DFT results

Calculations on tris(dimethylamino)silane adsorbed on a full inhibitor layer of butanethiol (bound by BuSH → C4H9S* + ½ H2; 6.1 per nm²) on bare Cu(111) (1.48 nm² cell) with r2SCAN+rVV10 yield a shortest distance from the molecule's Si to an inhibitor's H of 3.07 Å, a height of the precursor's Si above the undisturbed layer's top heavy atom of 3.0 Å and a net Bader charge of the adsorbed molecule of 0.01 e.